Simulation summary

## cubic NaSnNbBiO6 (F-43m)
GGA-PBEsol results
density of states within about 0.2 eV of the Fermi energy: 0.177 states/eV per atom

## HfTiSe4, sheet
PET-OMat-S (machine-learned potential) results
remark: without LO-TO splitting
ω_max(Γ): 264 cm-1

## YGaN2 (P3m1)
SCAN results
computed direct band gap: 1.389 eV

## Ge3Si (Pmn21), -0.75% uniaxial strain along [001]
GFN1-xTB (tight binding) results
V/N: 23.6 Å^3/atom